Calculated properties

The etch step (*Si)3Si• + C2F6(g) → (*Si)3SiF + CF3(CF2)(g) (the dangling bond taking F from C2F6) on Si(111):H (1 H per top Si) (cell area 1.15 nm²) was studied in RPBE//r2SCAN+rVV10 (remark: r2SCAN+rVV10 missed its lab check on barriers; semilocal DFT tends to lower or remove radicals' barriers), where its barrier height ΔE‡ above the adsorbed pre-reaction complex equals 1.02 eV, its transition-state energy minus the sum of the isolated reactant energies equals 1.06 eV, its ΔE‡_rev (adsorbed products → TS) equals 1.47 eV and its overall energy barrier (largest increase from any state to a subsequent one, including desorption) equals 1.06 eV.

The ligand transfer F* + Ga(NMe2)3 → NMe2* + GaF(NMe2)2, which hands NMe2 to a top Si atom (originally bonded to 3 O and 1 F) on amorphous SiO<sub>2</sub> with 4.1 F/nm² (1.45 nm² supercell) was studied in rev-vdW-DF2//r2SCAN+rVV10 (remark: r2SCAN+rVV10 missed its lab check on barriers; a lower path may exist; one patch of a glass that a learned potential made; the saddle may be that of another motion; the surface is metastable, as it has a lower form), where its barrier height measured from the adsorbed state equals 0.53 eV, its relative energy of the transition state, with the separated reactants as zero equals -0.11 eV and its reverse barrier (from the adsorbed state) equals 0.88 eV.

Within HSE06-D3(BJ)//r2SCAN+rVV10, the reaction Si2Cl6 → SiCl3* + SiCl3* (dissociative adsorption; SiCl3 = trichlorosilyl) on unfunctionalized a-InGaZnO<sub>4</sub> (cell area 1.16 nm²) (remark: r2SCAN+rVV10 missed its lab check on barriers; a barrierless path may exist; one patch of a glass that a learned potential made) is found to have an intrinsic activation energy (adsorbed state to transition state) of 0.09 eV, an energy of the activated complex with the isolated reactants taken as zero of -1.11 eV, an activation barrier for the reverse reaction of 1.84 eV and an overall ΔE‡ (greatest rise from any state to any that follows it) of 0.09 eV.

Within HSE06-D3(BJ)//r2SCAN+rVV10 with a ωB97M-V cluster correction, the reaction GaCH3(g) + H* → GaH(CH3)* (insertion in a surface bond) at a surface Sn atom next to Ge on H-covered Ge(001)-2×1 (2.56 nm² cell) (remark: not checked against measurements) is found to have a ΔE‡ (from the adsorbed state) of 0.93 eV, a ΔE‡ measured from the infinitely separated reactants of 0.55 eV and an activation energy of the reverse reaction of 2.02 eV.

Within HSE06-D3(BJ)//r2SCAN+rVV10, the reaction O-AlH2(NEtMe2)* + H2O → O-AlH(OH)(NEtMe2)* + H2 (co-reactant's ligand exchange; following O-H* + AlH3(NEtMe2) → O-AlH2(NEtMe2)* + H2; the grafted Al is bonded to one O and one OH of the surface) on OH-terminated α-Al<sub>2</sub>O<sub>3</sub>(0001) with a bridging-OH coverage of 15.3 per nm² (1.37 nm² supercell) (remark: r2SCAN+rVV10 missed its lab check on barriers; other bonds change too) is found to have a ΔE‡ (from the adsorbed state) of 0.65 eV, a ΔE‡ measured from the infinitely separated reactants of 0.00 eV and a ΔE‡_rev (adsorbed products) of 1.24 eV.

The reaction AsHC(CH3)3* → AsH* + H* + CH2C(CH3)2(g) (β-hydride elimination; the group's β H atom goes to a surface Ga atom that is two bonds from its site) at a threefold atom at the trench's edge and the dimer atom that it bears (Ga-AsHC(CH3)3 and As-H) on otherwise clean GaAs(001) with the β2(2×4) reconstruction (2.55 nm² supercell) was studied in r2SCAN+rVV10 (remark: not checked against measurements; a lower path may exist; the reference surface relaxed to a lower form), where its ΔE‡ equals 2.63 eV and its ΔE‡_rev (referenced to an intermediate) equals 1.31 eV.

The etch step (*C)2CF2 + H(g) → (*C)CHF2 + *C• (H• breaking the C-C back bond; once the site has reacted with 1 F2) on diamond(100)-(2×1), with one F on each dimer atom (1.01 nm² cell) was studied in ωB97M-V//r2SCAN+rVV10 with a CCSD(T) cluster correction (remark: this method missed its lab check on barriers; semilocal DFT tends to lower or remove radicals' barriers), where its barrier height measured from the adsorbed state equals 1.76 eV, its relative energy of the transition state, with the separated reactants as zero equals 1.75 eV, its activation energy of the reverse reaction equals 3.81 eV and its E<sub>a</sub>,overall (largest rise from any state to a later one) equals 1.76 eV.

Within HSE06-D3(BJ)//r2SCAN+rVV10, the reaction O-H* + ZrCp(NMe2)3 → O-Zr(C5H5)(NMe2)2* + HNMe2 (first ligand exchange) on hydroxylated wz-ZnO(10-10) surface bearing 3.0 terminal and 3.0 bridging OH plus 3.0 H<sub>2</sub>O per nm² (1.34 nm² supercell) (remark: r2SCAN+rVV10 missed its lab check on barriers; a higher saddle may lie on the way; the saddle covers only a later part of the step; the saddle may be that of another motion) is found to have an activation energy relative to the initial point of the path of 0.41 eV, a ΔE‡ measured from the infinitely separated reactants of -1.00 eV and an overall energy barrier including desorption (largest rise from any state to a later one) of 0.41 eV.

The ligand transfer F* + Ga(CH3)3 → CH3* + GaF(CH3)2, which hands CH3 to a top Al atom (originally bonded to 4 F and 2 O) on non-crystalline AlOF (1.39 nm² supercell) was studied in r2SCAN+rVV10 (remark: this method missed its lab check on barriers; a higher saddle may lie on the way; a lower path may exist; one site of one small amorphous model; the barrier may be largely the molecule's release from another site; the starting site has a lower form), where its barrier height measured from the adsorbed state equals 0.89 eV, its relative energy of the transition state, with the separated reactants as zero equals -0.09 eV and its barrier for the reverse step, starting from the adsorbed products equals 0.15 eV.

The reaction Ta-O + CH3OH → Ta-OCH3 + H-O of one molecule with one Ta-O bond in non-crystalline Ta<sub>2</sub>O<sub>5</sub> (single typical site: bond length 2.03 Å, Ta under attack with 6 O neighbors, departing O with 3 Ta neighbors and angles to the bond of 130° and 135°) was studied in r2SCAN on r2SCAN+rVV10 geometries (remark: barely checked against measurements; a learned potential made the glass; other bonds change too; probably about 0.2 eV too low, to judge by coupled cluster on molecules; the search is unsure in glasses with a metal; includes the molecule's move from another atom, where it may react more easily; the attacked bond doesn't fully break), where its activation energy relative to the molecule's lowest-energy state next to the bond equals 1.69 eV.

The reaction GaCl3(g) → GaCl2* + Cl* (dissociative adsorption; GaCl2 goes to the P atom and Cl to the In atom) at two bonded surface atoms (bare In and bare P) on clean InP(111)A-2×2 (1.80 nm² cell) was studied in RPBE//r2SCAN+rVV10 (remark: r2SCAN+rVV10 missed its lab check on barriers), where its ΔE‡ (from the adsorbed state) equals 0.20 eV and its ΔE‡ measured from the infinitely separated reactants equals -0.80 eV.

The reaction O-H* + O-Zr(OH)3* → (O)2Zr(OH)2* + H2O (condensation; following O-H* + ZrCl4 → O-ZrCl3* + HCl and then O-ZrCl3* + H2O → O-ZrCl2(OH)* + HCl and then O-ZrCl2(OH)* + H2O → O-ZrCl(OH)2* + HCl and then O-ZrCl(OH)2* + H2O → O-Zr(OH)3* + HCl; the grafted Zr is bonded to two O and one OH of the surface) on hydroxylated monoclinic HfO<sub>2</sub>(-111) with 2.3 terminal and 2.3 bridging OH/nm² (1.31 nm² supercell) was studied in rev-vdW-DF2//r2SCAN+rVV10 (remark: not checked against measurements), where its ΔE‡ equals 0.86 eV, its ΔE‡_rev (adsorbed products) equals 0.08 eV and its overall energy barrier including desorption (largest rise from any state to a later one) equals 1.93 eV.